Cl-covered Si(001)-2×1, reaction SiH3(g) + Cl* → SiH3Cl(g) (abstraction by a radical) at a surface Si atom, 2.36 nm² surface cell by transition-state theory on HSE06-D3(BJ)//r²SCAN+rVV10 (remark: r2SCAN+rVV10 missed its lab check on barriers; a barrierless path may exist) => log10 of the number of barrier crossings per second per free site from the gas at 1 Torr, 400 °C 3.2, log10 of the number of barrier crossings per second per free site from the gas at 1 Torr, 600 °C 3.4, log10 of the number of barrier crossings per second per free site from the gas at 1 Torr, 800 °C 3.6, log10 of the number of barrier crossings per second per free site from the gas at 1 Torr, 1000 °C 3.7
hydroxylated α-cristobalite SiO2(101) (4.9 OH/nm², single silanols), etch step (*O)3SiF + MeOH(g) → (*O)2SiF(OCH3) + *OH (MeOH breaking the Si-O back bond), 1.63 nm² surface cell by transition-state theory on RPBE//r²SCAN+rVV10 (remark: r2SCAN+rVV10 missed its lab check on barriers; a higher saddle may lie on the way) => decadic logarithm of the barrier-crossing frequency per vacant site in s⁻¹ from the gas at 1 Torr and 250 °C -13.6, decadic logarithm of the barrier-crossing frequency per vacant site in s⁻¹ from the gas at 1 Torr and 600 °C -7.4, base-10 logarithm of the first-order rate constant in s⁻¹ for reaction of the adsorbed reactant at 25 °C -18.8, base-10 logarithm of the first-order rate constant in s⁻¹ for reaction of the adsorbed reactant at 250 °C -5.5, base-10 logarithm of the first-order rate constant in s⁻¹ for reaction of the adsorbed reactant at 600 °C 1.5
Si(001)-(2×1) with SB steps having rebonded edges and H passivation away from the reaction site, reaction Ge2H6(g) → GeH3* + GeH3* (dissociative adsorption) at two neighbouring rebonded atoms at a step's foot (bare Ge and bare Ge), 4.73 nm² surface cell by transition-state theory on rev-vdW-DF2//r²SCAN+rVV10 (remark: r2SCAN+rVV10 missed its lab check on barriers) => log10 of the number of barrier crossings per second per free site from the gas at 1 Torr, 400 °C 2.1, log10 of the number of barrier crossings per second per free site from the gas at 1 Torr, 600 °C 2.1, log10 of the number of barrier crossings per second per free site from the gas at 1 Torr, 800 °C 2.0, log10 of the number of barrier crossings per second per free site from the gas at 1 Torr, 1000 °C 2.1, log₁₀ of the first-order rate constant for reaction from the adsorbed state, in s⁻¹, at 400 °C 8.3, log₁₀ of the first-order rate constant for reaction from the adsorbed state, in s⁻¹, at 600 °C 9.2